DFT results

Q: What does transition-state theory on r2SCAN+rVV10 give for the reaction Ru(cymene)(chd·H)* + H2 → Ru(chd·H)(H2)* + cymene (with the co-reactant's H-H bond parted) on amorphous HfO2 with an OH density of 6.7 nm⁻² and an adsorbed O-Ru(cymene)(chd·H)* left by O-H* + Ru(cymene)(chd) (A = 1.19 nm², P = 10 Pa) (remark: not checked against measurements; a lower path may exist; a structure isn't fully relaxed; crowded by its periodic images; one patch of a glass that a learned potential made; the saddle may be that of another motion; with estimated vibrations)?
A: The log10 of the attempt frequency for reaction from the adsorbed state in s⁻¹ at 250 °C is 12.6 and the decadic logarithm of the rate coefficient in s⁻¹ for reaction out of the adsorbed state at 250 °C is -0.5.

Task: estimate the transition-state theory on r2SCAN+rVV10 result for the reaction HfCpCl3 → C5H4Cl3Hf* + H* (by C-H scission; HfCpCl3 = trichloro(cyclopentadienyl)hafnium) at a full inhibitor layer of butanethiol (bound by BuSH → C4H9S* + ½ H2; 6.1 per nm²) on clean W(110) (A = 1.48 nm², P = 10 Pa) (remark: not checked against measurements; from a constrained structure, not a true saddle; the inhibitors move aside, over an unknown barrier; with estimated vibrations).
Answer: log10 of the attempt frequency for reaction from the adsorbed state in s⁻¹ at 250 °C 12.2 and decadic logarithm of the rate coefficient in s⁻¹ for reaction out of the adsorbed state at 250 °C -35.0

Q: What does transition-state theory on r2SCAN+rVV10 give for the reaction Ru(dmpd)* + H2 → RuH(dmpd)* + H* (with that H on an atom that held the fragment) on methylated amorphous SiO2 (a model of SiOCH), with 2.8 Si-CH3 and 1.4 OH per nm², carrying the product of O-H* + Ru(dmpd)2 → O-Ru(dmpd)* + Hdmpd (A = 1.45 nm², P = 10 Pa) (remark: not checked against measurements; one patch of a glass that a learned potential made; the precursor's own reaction is doubtful; the slab may have a lower form)?
A: The log10 of the attempt frequency for reaction from the adsorbed state in s⁻¹ at 250 °C is 12.9 and the decadic logarithm of the rate coefficient in s⁻¹ for reaction out of the adsorbed state at 250 °C is 3.7.